[G0W0 with the Bethe-Salpeter equation (from r2SCAN)] Ti2HgCaO6 [R3]: calculated optical gap by G0W0 and the Bethe-Salpeter equation = 3.12 eV, energy of the lowest direct exciton by G0W0 and the Bethe-Salpeter equation = 3.12 eV, calculated binding energy of the exciton that the optical gap counts = 0.21 eV
[G0W0 with the Bethe-Salpeter equation (from r2SCAN)] As3Cl7 [P-1]: calculated optical gap by G0W0 and the Bethe-Salpeter equation = 2.46 eV, energy of the lowest direct exciton by G0W0 and the Bethe-Salpeter equation = 2.48 eV, calculated binding energy of the exciton that the optical gap counts = 1.72 eV